Computed values

TaCuO3 [C2/m, #12] / r²SCAN+D3(BJ) / volume: 13.4 Å³ per atom